Computed values

* tistarite (dititanium trioxide): r2SCAN+rVV10 bulk modulus 237 GPa; vs experiment: bulk modulus 206.44 GPa (α-Al2O3 type, 296 K, isothermal, Hill average of single-crystal constants, ultrasonic pulse)
* V3SiC2 in #194: r2SCAN meta-GGA density 5.43 g/cm³, energy above competing phases 63 meV/atom, cohesive energy 6.22 eV/atom, states at Fermi level 0.64 per eV per atom
* Sr2FeWO6 in P21/c: r2SCAN+U bulk modulus 143 GPa
* AlIrO4 in #14: r2SCAN meta-GGA largest atomic moment 0.42 μB, magnetisation 0.00 T, size of the spin polarisation at Fermi level 0.00 %, lead of parallel spins over the best other order -15 meV per magnetic atom
* Na2CdSnSe4 in #121: r2SCAN+rVV10 volume 30 Å³/atom
* Th2OsSi2 in #12: r2SCAN+rVV10 density 10.72 g/cm³, energy above competing phases 28 meV/atom, cohesive energy 6.91 eV/atom, states at Fermi level 0.44 per eV per atom
* niningerite (magnesium monosulfide), substitutional copper on the magnesium site: the study of a defect in DD-RSH-CAM (with r2SCAN's lattice and size correction) defect's acceptor level by DD-RSH-CAM, above the valence-band top 2.41 eV, defect's deepest level by DD-RSH-CAM, from the nearer band edge 2.04 eV
* Sc4O4Se3 in #38, (1 0 0) slab: r2SCAN+rVV10 semilocal electron affinity 4.19 eV, semilocal ionisation energy 5.08 eV